Within r2SCAN+rVV10, Ba3PdBi2 (space group Pnma) is found to have a valence-band separation Ev1 − Ev2 of 0.00 eV.